{"formula": "polar orthorhombic (Pca21) Hf0.5Zr0.5O2 with Sc on 12.5% of the cation sites and W on 6.25% of the cation sites", "case": "stress-free, one quasi-random Hf13Zr13Sc4W2O64 cell", "xc": "r²SCAN+rVV10", "mean Bader charge of Sc [e]": 2.14, "mean Bader charge of Hf [e]": 2.73, "mean Bader charge of Zr [e]": 2.68, "mean Bader charge of W [e]": 3.13, "mean Bader charge of O [e]": -1.33}
{"formula": "polar orthorhombic (Pca21) ZrO2 with Sc on 12.5% of the cation sites and compensating vacancies on 3.12% of the O sites", "case": "(001) film at +2% biaxial strain, one quasi-random Zr28Sc4O62 cell", "xc": "r²SCAN+rVV10", "remark": "the polar phase is strongly distorted", "mean Bader charge of Sc [e]": 2.12, "mean Bader charge of Zr [e]": 2.68, "mean Bader charge of O [e]": -1.35}